{"compound": "amorphous Ga2O3", "system": "O atom (bonded to 4 Ga; to 3 Ga without the defect; 3.82 Å from the defect) at interstitial H (charge -1; as a hydroxyl; nearest metals Ga at 2.4 Å, Ga at 2.4 Å, Ga at 2.5 Å, Ga at 2.8 Å and Ga at 3.2 Å)", "method": "DFT-r2SCAN", "remark": "not checked against measurements; a learned potential made the glass; metals trap two of the electrons, and in HSE06 such forms are almost never as stable as charge +1; includes a lasting rearrangement of the glass; without the cell's charged background, about 0.2 eV higher per unit of positive charge; with the core hole its sign may differ", "O 1s BE shift (initial state only) vs. mean O BE of the defect-free film [eV]": 0.26, "O 1s BE shift (initial state only, same atom, defective minus pristine) [eV]": -0.02}
{"compound": "amorphous In-Ga-Zn oxide (In:Ga:Zn = 10:1:1)", "system": "O atom (bonded to 3 In; 3.56 Å from the defect) at an O vacancy holding one H (charge -1; as H on metal; the missing O was bonded to 3 In and 1 Zn; nearest metals In at 1.7 Å, In at 2.0 Å, In at 2.3 Å, In at 3.5 Å and In at 3.9 Å)", "method": "DFT-r2SCAN", "remark": "not checked against measurements; a learned potential made the glass; it may ionize in a larger cell; metals trap two of the electrons, and in HSE06 such forms are almost never as stable as charge +1; without the cell's charged background, about 0.2 eV higher per unit of positive charge; with the core hole its sign may differ", "O 1s BE shift (initial state only) vs. mean O BE of the defect-free film [eV]": -0.62, "O 1s BE shift (initial state only, same atom, defective minus pristine) [eV]": 0.05}
{"compound": "amorphous InGaZnO₄ generated with a cooling rate of 270 K/ps", "system": "O atom (bonded to 2 In and 2 Zn; to 3 In and 1 Zn without the defect; 3.44 Å from the defect) at interstitial H (charge +1; as a hydroxyl; nearest metals Zn at 2.6 Å, Zn at 2.6 Å, Zn at 2.7 Å, In at 2.9 Å and Ga at 3.1 Å)", "method": "DFT-r2SCAN", "remark": "not checked against measurements; a learned potential made the glass; without the cell's charged background, about 0.2 eV higher per unit of positive charge; with the core hole its sign may differ", "O 1s BE shift (initial state only) vs. mean O BE of the defect-free film [eV]": 0.16, "O 1s BE shift (initial state only, same atom, defective minus pristine) [eV]": 0.27}
{"compound": "am-In₂O₃", "system": "O atom (bonded to 3 In; 2.73 Å from the defect) at an O vacancy holding two H (charge +2; as one H on metal and a hydroxyl; the missing O was bonded to 4 In; nearest metals In at 1.9 Å, In at 2.2 Å, In at 2.3 Å, In at 2.5 Å and In at 3.7 Å)", "method": "DFT-r2SCAN", "remark": "not checked against measurements; a learned potential made the glass; without the cell's charged background, about 0.2 eV higher per unit of positive charge; with the core hole its sign may differ", "O 1s BE shift (initial state only) vs. mean O BE of the defect-free film [eV]": 0.12, "O 1s BE shift (initial state only, same atom, defective minus pristine) [eV]": 0.13}